First-principles data

## NbP (space group Cmcm, #63)
HSE results
ΔE_f: -0.9 eV per atom

## Cs2KCdF6 (space group C2/m, #12)
SevenNet-0 (machine-learned potential) results
ΔE_f: -2.4 eV per atom

## InAsO4 (space group Cmcm, #63), same cell size and shape as InVO4
HSE results
calculated direct gap E_g,dir: 3.578 eV

## CaF2-type CoSi2, +2% equibiaxial strain in (001), other strain components zero
AM05 results
density of states N(E) averaged over approximately E_F ± 0.2 eV: 0.359 states/eV per atom
mean Fermi speed: 7.243 10⁵ m/s
ħω_p (directional average): 6.301 eV
in-plane Drude plasma frequency: 6.356 eV
Drude ħω_p (c-axis component): 6.189 eV
direction-averaged ρλ: 9.393 10⁻¹⁶ Ω m²
expt.: unstrained CoSi2 (Fm-3m): plasma energy = 5.8 eV (optical)